DFT results

Calculations on the gas-phase dissociative ionization e⁻ + BH2(NMe3) → BH2 + NMe3⁺ + 2 e⁻ with ωB97M-V//ωB97X-D3(BJ) (remark: not checked against measurements) yield a thermochemical threshold energy at 0 K of 9.38 eV.

Calculations on the gas-phase dissociative ionization e⁻ + Hf(SiH3)(OMe)3 → Hf(SiH3)(OMe)2⁺ + OCH3 + 2 e⁻ with B2GP-PLYP-D3(BJ)//ωB97X-D3(BJ) (remark: not checked against measurements) yield a thermochemical threshold energy at 0 K of 11.51 eV.

With PBE0-D3(BJ)//ωB97X-D3(BJ), we obtain for the gas-phase dissociative ionization e⁻ + ZrCl2(NH2)2 → ZrCl(NH2)2 + Cl⁺ + 2 e⁻ (remark: not checked against measurements) a thermochemical threshold energy at 0 K of 18.01 eV.

Calculations on the gas-phase ion-pair formation e⁻ + TeH(vinyl) → TeH⁻ + C2H3⁺ + e⁻ with CCSD(T)//ωB97X-D3(BJ) (remark: not checked against measurements) yield a thermochemical threshold energy at 0 K of 9.18 eV.

With r2SCAN-D4//ωB97X-D3(BJ), we obtain for the gas-phase dissociative electron attachment e⁻ + MoCp(OMe)2 → MoCp(OMe)⁻ + OCH3 (remark: not checked against measurements) a thermochemical threshold energy at 0 K of 2.83 eV.

With B2GP-PLYP-D3(BJ)//ωB97X-D3(BJ), we obtain for the gas-phase ion-pair formation e⁻ + InMe2(NC4H8) → InMe(NC4H8)⁺ + CH3⁻ + e⁻ (ligand: pyrrolidino) (remark: not checked against measurements) a thermochemical threshold energy at 0 K of 8.67 eV.

With PBE0-D3(BJ)//ωB97X-D3(BJ), we obtain for the gas-phase dissociative ionization e⁻ + InCl2(OtBu) → InCl2 + OtBu⁺ (rearranged) + 2 e⁻ (remark: not checked against measurements) a thermochemical threshold energy at 0 K of 8.75 eV.

Calculations on the gas-phase dissociative ionization e⁻ + Rh(hfac) → Rh⁺ + hfac + 2 e⁻ (hfac: hexafluoroacetylacetonato) with B2GP-PLYP-D3(BJ)//ωB97X-D3(BJ) (remark: not checked against measurements; a ground state's spin is unsure; an atom's spin-orbit lowering may be too small) yield a thermochemical threshold energy at 0 K of 11.28 eV.

Calculations on the electron-induced dipolar dissociation of gaseous ClNO into Cl⁻ and NO⁺ with r2SCAN-D4//ωB97X-D3(BJ) (remark: not checked against measurements) yield a thermochemical threshold energy at 0 K of 7.92 eV.

Calculations on the gas-phase dissociative ionization e⁻ + HfCl4(py) → HfCl4 + pyridine⁺ + 2 e⁻ (py: pyridine) with ωB97M-V//ωB97X-D3(BJ) (remark: not checked against measurements) yield a thermochemical threshold energy at 0 K of 10.14 eV.

With ωB97M-V//ωB97X-D3(BJ), we obtain for the gas-phase ion-pair formation e⁻ + SiCl(NMe2)3 → SiCl(NMe2)2⁺ + NMe2⁻ + e⁻ (remark: not checked against measurements) a thermochemical threshold energy at 0 K of 9.50 eV.

With PBE0-D3(BJ)//ωB97X-D3(BJ), we obtain for the gas-phase dissociative electron attachment e⁻ + Co(MeCp)(CO) → Co(CO)⁻ + MeCp (remark: not checked against measurements) a thermochemical threshold energy at 0 K of 2.96 eV.

Calculations on the gas-phase dissociative ionization e⁻ + SH(NEtMe) → S(NEtMe)⁺ + H + 2 e⁻ with r2SCAN-D4//ωB97X-D3(BJ) (remark: not checked against measurements) yield a thermochemical threshold energy at 0 K of 10.39 eV.

Calculations on the gas-phase dissociative electron attachment e⁻ + GeMe3(NH2) → GeMe3 + NH2⁻ with CCSD(T)//ωB97X-D3(BJ) (remark: not checked against measurements) yield a thermochemical threshold energy at 0 K of 3.13 eV.

With B2GP-PLYP-D3(BJ)//ωB97X-D3(BJ), we obtain for the gas-phase dissociative ionization e⁻ + Nb(NtBu)H → Nb(NtBu) + H⁺ + 2 e⁻ (remark: not checked against measurements) a thermochemical threshold energy at 0 K of 16.38 eV.

With CCSD(T)//ωB97X-D3(BJ), we obtain for gas-phase negative ion formation via e⁻ + FeCl$_{2}$ → FeCl⁻ + Cl (remark: not checked against measurements) a thermochemical threshold energy at 0 K of 3.05 eV.

Calculations on the gas-phase dissociative ionization e⁻ + SiHEt3 → SiHEt2⁺ + C2H5 + 2 e⁻ with ωB97M-V//ωB97X-D3(BJ) (remark: not checked against measurements) yield a thermochemical threshold energy at 0 K of 10.12 eV.

Calculations on the gas-phase dissociative electron attachment e⁻ + AlMe3(C2H4) → AlMe2(C2H4) + CH3⁻ with CCSD(T)//ωB97X-D3(BJ) (remark: not checked against measurements) yield a thermochemical threshold energy at 0 K of 2.69 eV.

With r2SCAN-D4//ωB97X-D3(BJ), we obtain for the gas-phase ion-pair formation e⁻ + BH2(SiMe3) → BH2⁻ + SiMe3⁺ + e⁻ (remark: not checked against measurements; a ground state's spin is unsure) a thermochemical threshold energy at 0 K of 9.24 eV.

Calculations on the ionizing electron–Al(NH$_{2}$)$_{2}$ collision in the gas phase that yields the Al(NH$_{2}$) cation, a neutral NH$_{2}$ fragment and 2 free electrons with PBE0-D3(BJ)//ωB97X-D3(BJ) (remark: not checked against measurements) yield a thermochemical threshold energy at 0 K of 11.01 eV.

With r2SCAN-D4//ωB97X-D3(BJ), we obtain for the gas-phase ion-pair formation e⁻ + TiCl(OMe)3 → TiCl(OMe)2⁺ + OCH3⁻ + e⁻ (remark: not checked against measurements) a thermochemical threshold energy at 0 K of 9.80 eV.

Calculations on the gas-phase dissociative ionization e⁻ + MoO(NMe2)2 → Mo(NMe2)2 + O⁺ + 2 e⁻ with ωB97M-V//ωB97X-D3(BJ) (remark: not checked against measurements) yield a thermochemical threshold energy at 0 K of 20.51 eV.

With CCSD(T)//ωB97X-D3(BJ), we obtain for the gas-phase dissociative ionization e⁻ + BCl(OtBu) → B(OtBu) + Cl⁺ + 2 e⁻ (remark: not checked against measurements) a thermochemical threshold energy at 0 K of 15.91 eV.

Calculations on the gas-phase dissociative ionization e⁻ + TaF5(C2H4) → TaF4(C2H4) + F⁺ + 2 e⁻ with r2SCAN-D4//ωB97X-D3(BJ) (remark: not checked against measurements) yield a thermochemical threshold energy at 0 K of 23.11 eV.

With ωB97M-V//ωB97X-D3(BJ), we obtain for the gas-phase ion-pair formation e⁻ + TiCpH2 → TiCpH⁺ + H⁻ + e⁻ (remark: not checked against measurements) a thermochemical threshold energy at 0 K of 8.27 eV.

With CCSD(T)//ωB97X-D3(BJ), we obtain for the ionizing electron–Al(O$_{2}$CH)$_{2}$ collision in the gas phase that yields the Al(O$_{2}$CH) cation, a neutral O$_{2}$CH fragment and 2 free electrons (remark: not checked against measurements) a thermochemical threshold energy at 0 K of 12.29 eV.

Calculations on the gas-phase dissociative ionization e⁻ + GeMe2(OMe) → GeMe(OMe)⁺ + CH3 + 2 e⁻ with r2SCAN-D4//ωB97X-D3(BJ) (remark: not checked against measurements) yield a thermochemical threshold energy at 0 K of 9.58 eV.

Calculations on the MoF$_{5}$⁺ + H + 2e⁻ channel in electron ionization of gaseous MoHF$_{5}$ with PBE0-D3(BJ)//ωB97X-D3(BJ) (remark: not checked against measurements) yield a thermochemical threshold energy at 0 K of 11.14 eV.

With B2GP-PLYP-D3(BJ)//ωB97X-D3(BJ), we obtain for the ReO$_{2}$⁺ + Cl + 2e⁻ channel in electron ionization of gaseous ReO$_{2}$Cl (remark: not checked against measurements; a ground state's spin is unsure) a thermochemical threshold energy at 0 K of 13.90 eV.

With ωB97M-V//ωB97X-D3(BJ), we obtain for the gas-phase dissociative ionization e⁻ + Ir(MeCp)(C2H4) → Ir(MeCp) + C2H4⁺ + 2 e⁻ (remark: not checked against measurements) a thermochemical threshold energy at 0 K of 13.20 eV.

Calculations on gas-phase negative ion formation via e⁻ + ReO$_{2}$Cl → ReO$_{2}$⁻ + Cl with PBE0-D3(BJ)//ωB97X-D3(BJ) (remark: not checked against measurements) yield a thermochemical threshold energy at 0 K of 2.31 eV.

With r2SCAN-D4//ωB97X-D3(BJ), we obtain for the gas-phase dissociative electron attachment e⁻ + SnCl4(PMe3) → SnCl4⁻ + PMe3 (remark: not checked against measurements) a thermochemical threshold energy at 0 K of -1.60 eV.